DFT results

- the reaction SiH4* → SiH3* + H* on Ni/Si-terminated NiSi(111) precovered with 1.9 Me-amd per nm², 1.54 nm² cell, Me-amd: N,N'-dimethylacetamidinate: rev-vdW-DF2 (remark: this method missed its lab check on clean surfaces' barriers; the layer rearranges into a higher form than its reference, and a lower one may exist; the search may have missed a lower arrangement of the layer) reverse activation barrier from the separately adsorbed products 1.26 eV
- H2O2* → 2 OH* on Cl-precovered Rh(111) (6.0 Cl/nm²), 1.01 nm² cell: r2SCAN+rVV10//rev-vdW-DF2 (remark: the same calculation in rev-vdW-DF2 missed its lab check on clean surfaces' barriers; the saddle has no imaginary mode on a rigid slab; the saddle is mainly another motion than the bond's breaking; the slab's lower magnetic state isn't used) reverse activation barrier from the separately adsorbed products 2.36 eV